DFT results

According to r²SCAN, the point defect $\mathrm{Hf_{i}}$ in diamond cubic Si in Fd$\bar{3}$m (lowest-energy configuration for each charge state) (remark: the spin is unsure) has a lowest eigenvalue of the elastic dipole tensor in charge state +2, with the Fermi level at the VBM (positive for lattice expansion) of 9.3 eV, a middle principal elastic dipole moment at charge +2, Fermi level at VBM (sign convention: positive expands the crystal) of 9.3 eV and a maximum principal elastic dipole, charge +2, E$_F$ − E$_{VBM}$ = 0 (positive for expansion) of 10.8 eV.

At the r²SCAN level, the $\mathrm{V_{O}}$-$\mathrm{C_{O}}$ associate in cubic In$_2$O$_3$ (lowest-energy structure on the migration pathway) (remark: depends on the cell's size; a rival form or path lies close; not checked against measurements) shows a lowest eigenvalue of the elastic dipole tensor in charge state 0 (positive for lattice expansion) of 5.9 eV, an intermediate eigenvalue of the elastic dipole tensor in charge state 0 (positive for lattice expansion) of 9.8 eV and an elastic dipole tensor, max. principal value (q = 0, > 0 for expansion) of 11.6 eV.

At the HSE06 level, the point defect $\mathrm{Sb_{i}}$ in zinc-blende Si$_{0.5}$Ge$_{0.5}$ (ordered alloy, lowest-energy configuration along the migration path) (remark: a rival form or path lies close; not checked against measurements) shows a lowest eigenvalue of the elastic dipole tensor in charge state -1, with the Fermi level at the VBM (positive for lattice expansion) of 5.0 eV, a middle principal elastic dipole moment at charge -1, Fermi level at VBM (sign convention: positive expands the crystal) of 6.1 eV and a maximum principal elastic dipole, charge -1, E$_F$ − E$_{VBM}$ = 0 (positive for expansion) of 29.8 eV.

According to HSE06, Hf on In's site next to a vacancy of Ga in InGaZnO4 in P2/m (with its cations ordered, in its lowest form at each charge) (remark: not checked against measurements) has a lowest eigenvalue of the elastic dipole tensor in charge state -2, with the Fermi level at the VBM (positive for lattice expansion) of -3.6 eV, a middle principal elastic dipole moment at charge -2, Fermi level at VBM (sign convention: positive expands the crystal) of 5.7 eV and a maximum principal elastic dipole, charge -2, E$_F$ − E$_{VBM}$ = 0 (positive for expansion) of 12.7 eV.